DFT results

Crystal & Case & Method & Result \\
\hline
second transition state in the aqueous cleavage of the Si-H bond of SiH(GeH3)(OH)-H (a cluster model of SiGe) by HF & 3 further explicit waters, etchant at 1 mol/L, associative path; at this point: Si-H breaks and H transfer & B3LYP-D4/C-PCM & Si–H distance to the leaving group 1.741 Å; magnitude of the imaginary wavenumber 938 cm^-1 \\
the first intermediate in the aqueous cleavage of the Si-H bond of SiH(CH3)2-H (a cluster model of hydrogen-rich SiC or SiCO) by OH⁻ & 3 further explicit waters, etchant at 1 mol/L, associative path; at this point: adduct & B3LYP-D4/C-PCM & Si–H distance to the leaving group 1.584 Å; d(Si–O) of the new bond 2.021 Å; ∠(new ligand–central atom–leaving group) 175 degrees \\
intermediate in the aqueous cleavage of the Si-H bond of Si(SiH3)(SnH3)(OH)-H (a cluster model of SiGeSn) by F⁻ & 3 further explicit waters, etchant at 1 mol/L, associative path; at this point: adduct & B3LYP-D4/C-PCM & Si–H distance to the leaving group 1.541 Å; d(Si–F) of the new bond 1.826 Å; ∠(new ligand–central atom–leaving group) 175 degrees \\
second transition state in the aqueous oxidation of the Si-H bond of Si(SiH3)2F-H (a cluster model of silicon) by H2O2 with HCl & 3 further explicit waters, etchant at 1 mol/L, its parts already together, multistep oxidation; at this point: H-O forms, Si-H breaks and O-O breaks & B3LYP-D4/C-PCM & Si–H distance to the leaving group 1.553 Å; magnitude of the imaginary wavenumber 587 cm^-1 \\
fifth intermediate in the aqueous cleavage of the Si-H bond of SiH(NH2)2-H (a cluster model of hydrogen-rich nitride or polysilazane) by water & 3 further explicit waters, in pure water, associative path; at this point: with the bond broken and a new group on the center & B3LYP-D4/C-PCM & Si–H distance to the leaving group 3.659 Å \\
the second intermediate in the aqueous oxidation of the Si-H bond of Si(SiH3)(SnH3)(OH)-H (a cluster model of SiGeSn) by peracetic acid & 3 further explicit waters, etchant at 1 mol/L, multistep oxidation; at this point: adduct & B3LYP-D4/C-PCM & Si–H distance to the leaving group 1.480 Å \\
gas-phase formation of SiH2Cl2 and SiH3Cl from SiHCl3 and SiH4 via ligand exchange & - & ωB97X-D3(BJ) & Si-H distance (new bond, first product) 1.47 Å; Si-H Mayer BO (bond formed, product 1) 0.94; first product's Hirshfeld charge on silicon 0.35 e; newly formed Si–Cl bond distance in product 2 2.05 Å; Mayer bond order of the second product's new silicon–chlorine bond 1.13; net charge on Si in the second product from Hirshfeld population analysis 0.34 e \\
the gas-phase oxidative addition Ir(CH2CHCH2)(CO)3 + SiH2Cl2 → IrH(CH2CHCH2)(SiHCl2)(CO)3 & - & ωB97X-D3(BJ) & Si–H distance in the product (broken bond) 2.53 Å; residual Si···H Mayer bond order in the product after cleavage of that bond 0.12; interatomic distance R(Ir-Si) of the newly created bond in the product 2.36 Å; Ir–Si Mayer bond order in the product (new bond) 0.78; interatomic distance R(Ir-H) of the newly created bond in the product 1.62 Å; Ir–H Mayer bond order in the product (new bond) 0.74 \\
transition state of the gas-phase protolysis SiH3N(CH3)2 + (CH3)2NNH2 → SiH2(N(CH3)2)(NHN(CH3)2) + H2 & reaction path with spin multiplicity 1 & ωB97X-D3(BJ) & Si-H distance (breaking bond) 1.87 Å; Mayer bond index of the breaking Si···H bond 0.46; H-N distance (breaking bond) 1.23 Å; Mayer bond index of the breaking H···N bond 0.45; Si···N separation in the nascent bond 1.89 Å; Mayer bond index for the forming Si-N bond 0.68 \\